{"formula": "CuInTeS", "sg": "I2_12_12_1", "xc": "r²SCAN+rVV10", "formation energy [eV per atom]": -0.4}
{"formula": "ordered MoTe1.5Se0.5", "sg": "P2_1/m", "xc": "G0W0 with the Wannier-Mott model (from r²SCAN)", "remark": "estimated for the indirect exciton, with the direct one at 1.13 eV, and with the binding by the Wannier-Mott model", "theoretical optical gap by G0W0 and the Bethe-Salpeter equation [eV]": 0.94}
{"formula": "ordered KTe0.5Se1.5", "sg": "P2_1/c", "xc": "r²SCAN+rVV10", "shear modulus [GPa]": 6, "Young's modulus [GPa]": 16}
{"formula": "Cs2NaGaP2", "sg": "Ibam", "xc": "r²SCAN", "density [g/cm³]": 3.95, "energy above competing phases [meV/atom]": -33, "cohesive energy [eV/atom]": 2.61, "measured": "Cs2NaGaP2 (phase not stated): density 4.01 g/cm³ (orthorhombic, X-ray density)"}